First-principles data

rhombohedral Pb$_2$Hg$_5$SeTe$_6$ (R3m, no. 160); MACE-MPA-0 (machine-learned potential); frequency of the lowest Γ-point optical mode (negative values denote imaginary frequencies) -50.96 1/cm
tetragonal Au$_2$InBi (P4/mmm, no. 123), -0.75% axial strain in the [100] direction; DFT-PBEsol; density of states within about 0.2 eV of the Fermi energy 0.424 states/eV per atom; mean magnitude of the group velocity on the Fermi surface 10.08 10⁵ m/s; strain energy E$_s$ 0.165 meV per atom; uniaxial stress σ (positive in tension) -0.094 GPa
cubic K$_2$LiGaF$_6$ (Fm$\bar{3}$m, no. 225), under an applied pressure of 7.5 GPa; DFT-r2SCAN; effective mass of electrons 0.74 mₑ
tetragonal BaAl$_2$ZrO$_6$ (P4/mmm, no. 123); DFT-r2SCAN; heat of formation -3.22 eV per atom
tetragonal ZrMnPt$_2$ (P4/mmm, no. 123); SCAN+rVV10; heat of formation -1.01 eV per atom
tetragonal BaTa$_4$C$_6$ (P4/mmm, no. 123), uniaxial strain ∥ [110]: +2%, transverse dimensions constant; CHGNet 0.3.0 (machine-learned potential); strain energy E$_s$ 5.641 meV per atom; uniaxial stress σ (positive in tension) 5.728 GPa
monoclinic CsRb$_2$I$_3$Br$_6$ (C2/m, no. 12); mBEEF; effective mass of electrons 1.09 mₑ
Pb2MgZn3S6 (Pm), on the lattice of Cd2MgZn3S6; DFT-r2SCAN; average nearest-neighbor distance 2.478 angstrom; average distance from the Pb site to its 4 nearest neighbors 2.894 angstrom
trigonal Ba$_6$NiAg (P$\bar{3}$1c, no. 163); DFT-r2SCAN; density of states within about 0.4 eV of the Fermi energy 0.954 states/eV per atom; Voigt–Reuss–Hill shear modulus 6.20 GPa; E$_{VRH}$ 15.78 GPa; elastic constant C$_{11}$ 20.17 GPa; elastic constant C$_{12}$ 7.01 GPa; elastic constant C$_{13}$ 6.11 GPa
tetragonal BeMn$_3$Te$_4$ (P$\bar{4}$m2, no. 115), +1.5% axial strain in the [110] direction; DFT-PBEsol; directional harmonic mean hole mass ⟨1/m$_h$*⟩⁻¹ 0.776 mₑ; largest local magnetic moment (spin contribution) 4.092 μ_B; strain energy E$_s$ 0.473 meV per atom; uniaxial stress σ (positive in tension) 0.389 GPa
triclinic C$_{12}$H$_{12}$N$_2$Te$_2$ (P$\bar{1}$, no. 2), under an applied pressure of 1 GPa; DFT-r2SCAN; directional harmonic mean hole mass ⟨1/m$_h$*⟩⁻¹ 1.059 mₑ
tetragonal HfTaCoSi$_2$ (I$\bar{4}$m2, no. 119); DFT-PBEsol; atomic volume 15.3 Å³ per atom
monoclinic Ca$_2$BiNbO$_6$ (C2/m, no. 12); DFT-r2SCAN; effective mass of electrons 0.50 mₑ
Pb4SiGe3 (Pmm2); SOGGA (remark: doubtful: it relaxed to a cell whose proportions differ from the given one's by over 8%); heat of formation 0.27 eV per atom
Ca4ZnSe5 (R-3m); DFT-PBEsol; heat of formation -1.68 eV per atom
monoclinic V$_2$MoGe$_2$Si$_4$ (C2, no. 5), under an applied pressure of 6 GPa; DFT-r2SCAN; atomic volume 13.0 Å³ per atom